Within PBEsol, nitrogen hopping between interstitial positions in 4H-SiC (path: the lowest for long-range travel within one plane, charge -1) (remark: a rival form or path lies close; not checked against measurements) is found to have a migration volume ΔVm = ∂Em/∂P of 1.2 Å^3, a biaxial strain sensitivity of the activation energy for migration, (001) plane, tension positive of 26 meV/%, a minimum strain derivative of the migration barrier over orientations, uniaxial stress along [100] (tensile strain positive) of -50 meV/% and a largest (most positive) strain coefficient of the migration energy among orientations, under uniaxial tension along [100] of 132 meV/%.
Within HSE06, magnesium hopping between interstitial positions in theta-Al2O3 (path: the lowest for long-range travel along one line, charge +2) (remark: a rival form or path lies close; not checked against measurements) is found to have a migration volume ΔVm = ∂Em/∂P of 1.3 Å^3, a biaxial strain sensitivity of the activation energy for migration, (001) plane, tension positive of -55 meV/% and a slope of the hopping barrier versus tensile strain for uniaxial loading along [100] of 1 meV/%.
Calcium hopping between interstitial positions in alpha-Ge (path: the lowest for long-range travel, charge +2) was studied in HSE06 (remark: the same calculation in r2SCAN missed its lab check), where its migration volume ΔVm = ∂Em/∂P equals 6.0 Å^3, its biaxial strain sensitivity of the activation energy for migration, (001) plane, tension positive equals -35 meV/%, its minimum strain derivative of the migration barrier over orientations, uniaxial stress along [110] (tensile strain positive) equals -65 meV/% and its largest (most positive) strain coefficient of the migration energy among orientations, under uniaxial tension along [110] equals 30 meV/%.
Tungsten hopping between interstitial positions in ZrHfO4 (Pc) (an ordered alloy, path: the lowest for long-range travel along one line, charge +2) was studied in HSE06 (remark: a rival form or path lies close; not checked against measurements), where its migration volume ΔVm = ∂Em/∂P equals -3.2 Å^3, its biaxial strain sensitivity of the activation energy for migration, (001) plane, tension positive equals 213 meV/% and its slope of the hopping barrier versus tensile strain for uniaxial loading along [100] equals 13 meV/%.
Within HSE06, the aluminum–vacancy pair moving on the gallium sublattice in zinc-blende GaP (path: the lowest for long-range travel, charge -3) (remark: a rival form or path lies close; not checked against measurements) is found to have a migration volume ΔVm = ∂Em/∂P of -0.1 Å^3, a dE_m/dε for in-plane biaxial strain, (001) plane (ε > 0 in tension, min. over orientations) of -49 meV/%, a rate of change of the diffusion barrier with equibiaxial tensile strain in the (001) plane, highest value over orientations of 99 meV/%, a minimum strain derivative of the migration barrier over orientations, uniaxial stress along [110] (tensile strain positive) of -26 meV/% and a largest (most positive) strain coefficient of the migration energy among orientations, under uniaxial tension along [110] of 64 meV/%.
Within PBEsol, the indium–vacancy pair moving on the aluminum sublattice in 2H-AlN (path: the lowest for long-range travel within one plane, charge -3) (remark: a rival form or path lies close; not checked against measurements) is found to have a migration volume ΔVm = ∂Em/∂P of -1.6 Å^3, a biaxial strain sensitivity of the activation energy for migration, (001) plane, tension positive of 138 meV/%, a minimum strain derivative of the migration barrier over orientations, uniaxial stress along [100] (tensile strain positive) of -9 meV/% and a largest (most positive) strain coefficient of the migration energy among orientations, under uniaxial tension along [100] of 155 meV/%.
The silver–vacancy pair moving on the cobalt sublattice in hcp Co (path: the lowest for long-range travel within one plane) was studied in RPBE (remark: a rival form or path lies close; this method missed its lab check), where its migration volume ΔVm = ∂Em/∂P equals 2.0 Å^3, its biaxial strain sensitivity of the activation energy for migration, (001) plane, tension positive equals -21 meV/%, its minimum strain derivative of the migration barrier over orientations, uniaxial stress along [100] (tensile strain positive) equals -32 meV/% and its largest (most positive) strain coefficient of the migration energy among orientations, under uniaxial tension along [100] equals 47 meV/%.
Bromine hopping between interstitial positions in zinc-blende SiGe (an ordered alloy, path: the lowest for long-range travel, charge +1) was studied in r²SCAN (remark: a rival form or path lies close; an unconfirmed saddle; not checked against measurements), where its migration volume ΔVm = ∂Em/∂P equals 3.7 Å^3, its dE_m/dε for in-plane biaxial strain, (001) plane (ε > 0 in tension, min. over orientations) equals -68 meV/%, its rate of change of the diffusion barrier with equibiaxial tensile strain in the (001) plane, highest value over orientations equals 61 meV/%, its minimum strain derivative of the migration barrier over orientations, uniaxial stress along [110] (tensile strain positive) equals -52 meV/% and its largest (most positive) strain coefficient of the migration energy among orientations, under uniaxial tension along [110] equals 64 meV/%.
Within HSE06, N migration by the vacancy mechanism in HfO2 (Pca21) (path: the lowest for long-range travel along one line, on O's site, paired with a vacancy of O, charge -1) (remark: a change of spin could lower the barrier; a rival form or path lies close; not checked against measurements) is found to have a migration volume ΔVm = ∂Em/∂P of 2.6 Å^3, a biaxial strain sensitivity of the activation energy for migration, (001) plane, tension positive of 38 meV/% and a slope of the hopping barrier versus tensile strain for uniaxial loading along [100] of 23 meV/%.
Within r²SCAN, bromine hopping between interstitial positions in C (Fd-3m) (path: the lowest for long-range travel, charge -1) (remark: depends on the cell's size; this method missed its lab check) is found to have a migration volume ΔVm = ∂Em/∂P of -1.5 Å^3, a dE_m/dε for in-plane biaxial strain, (001) plane (ε > 0 in tension, min. over orientations) of -106 meV/%, a rate of change of the diffusion barrier with equibiaxial tensile strain in the (001) plane, highest value over orientations of 445 meV/%, a minimum strain derivative of the migration barrier over orientations, uniaxial stress along [110] (tensile strain positive) of -93 meV/% and a largest (most positive) strain coefficient of the migration energy among orientations, under uniaxial tension along [110] of 425 meV/%.
Within PBEsol, the tungsten–vacancy pair moving on the platinum sublattice in fcc Pt (path: the lowest for long-range travel) (remark: this method missed its lab check) is found to have a migration volume ΔVm = ∂Em/∂P of 3.5 Å^3, a dE_m/dε for in-plane biaxial strain, (111) plane (ε > 0 in tension, min. over orientations) of -82 meV/%, a rate of change of the diffusion barrier with equibiaxial tensile strain in the (111) plane, highest value over orientations of -15 meV/%, a minimum strain derivative of the migration barrier over orientations, uniaxial stress along [100] (tensile strain positive) of -121 meV/% and a largest (most positive) strain coefficient of the migration energy among orientations, under uniaxial tension along [100] of 44 meV/%.
Fluorine hopping between interstitial positions in cubic TiC (path: the lowest for long-range travel) was studied in PBEsol (remark: a rival form or path lies close; not checked against measurements), where its migration volume ΔVm = ∂Em/∂P equals 2.8 Å^3, its dE_m/dε for in-plane biaxial strain, (001) plane (ε > 0 in tension, min. over orientations) equals -243 meV/%, its rate of change of the diffusion barrier with equibiaxial tensile strain in the (001) plane, highest value over orientations equals 11 meV/%, its minimum strain derivative of the migration barrier over orientations, uniaxial stress along [100] (tensile strain positive) equals -99 meV/% and its largest (most positive) strain coefficient of the migration energy among orientations, under uniaxial tension along [100] equals 109 meV/%.